Calculated properties

Within DFT (PBEsol), Mn2Co3Pt4Ni3 (P2/m) is found to have a smallest first-neighbour distance of nickel of 2.547 Å and a longest Ni–X distance (X = first-shell neighbor) of 2.693 Å.
Within r2SCAN meta-GGA, Ga2 La3 Ni4 (C2/m) is found to have a smallest first-neighbour distance of nickel of 2.428 Å and a longest Ni–X distance (X = first-shell neighbor) of 3.204 Å.
Within r2SCAN meta-GGA, MnNiV2O7 (C2) (remark: not the ground state) is found to have a smallest first-neighbour distance of nickel of 2.026 Å and a longest Ni–X distance (X = first-shell neighbor) of 2.083 Å.
Ti5Pt3Ni2Ge5 (C2) was studied in HSE06 hybrid DFT, where its smallest first-neighbour distance of nickel equals 2.450 Å and its longest Ni–X distance (X = first-shell neighbor) equals 2.473 Å.
ordered MgNi5As1.5P0.5 (C2) was studied in r2SCAN meta-GGA, where its smallest first-neighbour distance of nickel equals 2.168 Å and its longest Ni–X distance (X = first-shell neighbor) equals 2.765 Å.